First-principles data

InAl3O6 (space group Cm), -1.5% (100) biaxial strain by PBEsol -> average electron effective mass 0.34 m₀
Y3In2Al3N8 (space group Cm) by PW91 -> average electron effective mass 0.48 m₀
zirconium titanate (space group P-4m2) by PBEsol (remark: doubtful) -> average electron effective mass 1.05 m₀
zinc metastannate (space group R32) by PBEsol -> average electron effective mass 0.18 m₀
Pb2MgSe2Te (space group P-3m1), +2.4% uniaxial deformation along [0001] by vdW-DF-C09 -> average electron effective mass 0.22 m₀
SnSiO4 (space group P2) by r2SCAN -> average electron effective mass 0.48 m₀
K4Cl3Br (space group R-3m), +2% biaxial strain in the (0001) plane by r2SCAN -> average electron effective mass 0.44 m₀
K2SeOF4 (space group Cmcm) by PBE -> average electron effective mass 2.46 m₀
CsRbAgBiCl6 (space group F-43m) by r2SCAN -> average electron effective mass 0.38 m₀
cubic perovskite AlBiO3 (space group Pm-3m), at 10 GPa by r2SCAN -> average electron effective mass 0.21 m₀
MgSnGe2N4 (space group Cm), at p = 10 GPa by r2SCAN -> average electron effective mass 0.61 m₀
smithsonite (zinc carbonate), +1.6% (0001) biaxial strain by PBEsol -> average electron effective mass 0.65 m₀
HgMnS2 (space group Cm) by PBEsol -> average electron effective mass 0.15 m₀
ScAgO2 (space group R3m) by LDA -> average electron effective mass 0.46 m₀
GeSiO4 (space group C2), at p = 12 GPa by LDA -> average electron effective mass 0.50 m₀
KInP2S7 (space group C2) by PBEsol -> average electron effective mass 1.32 m₀